Simulation summary

Q: What does PBEsol give for ZrNb2Mo [P4/mmm, #123]?
A: The single-crystal elastic constant C13 is 114.4 GPa, the single-crystal elastic constant C33 is 213.6 GPa, the single-crystal elastic constant C44 is 45.35 GPa, the ħω_p (directional average) is 6.336 eV, the basal-plane Drude plasma energy ħω_p is 6.674 eV and the bare c-axis plasma frequency ωp,c is 5.599 eV.

Q: What does r2SCAN give for Gd5In [P4/mmm, #123] (remark: doubtful: it relaxed to a cell whose proportions differ from the given one's by over 8%)?
A: The single-crystal elastic constant C13 is 34.37 GPa, the single-crystal elastic constant C33 is 52.91 GPa, the single-crystal elastic constant C44 is 40.55 GPa, the largest atomic spin magnetic moment is 7.944 Bohr magnetons, the Voigt-Reuss-Hill Poisson ratio ν_VRH is 0.252 and the vL (polycrystal) is 3.138 km s⁻¹.